r2SCAN+rVV10 run on amorphous SiO2 with a surface OH density of 4.1 nm⁻², reaction (O)2Al(OiPr)* + H2O → (O)2Al(OH)* + iPrOH (co-reactant's ligand exchange; following O-H* + AlMe2(OiPr) → O-AlMe(OiPr)* + CH4 and then O-H* + O-AlMe(OiPr)* → (O)2Al(OiPr)* + CH4; the grafted Al is bonded to two O, one OH and one Si of the surface), 1.45 nm² cell (remark: not checked against measurements; includes a rearrangement of the surface; one patch of a glass that a learned potential made) finished: pre-reaction adsorption energy (negative = energetically favorable) = -1.28 eV
ωB97M-V//r2SCAN+rVV10 run on Ge(100)-(2×1), with one H on each dimer atom, reaction Ge-H* + BCl3 → Ge-Cl* + BHCl2 (ligand's swap with surface hydrogen), 1.28 nm² cell (remark: not checked against measurements) finished: ΔE_ads before reaction (negative if bound) = -0.24 eV, overall reaction energy, from separated reactants to separated products = -0.09 eV, reaction energy from separated reactants to adsorbed products, before desorption = -0.45 eV, energy cost of desorbing the gaseous product from the surface = 0.36 eV
HSE06-D3(BJ)//r2SCAN+rVV10 with a CCSD(T) cluster correction run on Si(111):H (1 H per top Si), etch step (*Si)3Si(CH3) + H2O(g) → (*Si)2Si(CH3)(OH) + *SiH (H2O breaking the Si-Si back bond), 1.15 nm² cell (remark: not checked against measurements) finished: energy of adsorption before reaction (negative = favourable) = -0.11 eV, E_rxn (product minus isolated reactants) = 0.32 eV